Compound & Symmetry & Method & Remark & Highest-frequency Γ mode without LO–TO splitting [cm^-1] \\
\hline
CuGaCl4 & P-42c & DFT (r2SCAN) & without LO-TO splitting & 384 \\
Ag5In2Cl12 & C2/m & r2SCAN+rVV10 & without LO-TO splitting & 287 \\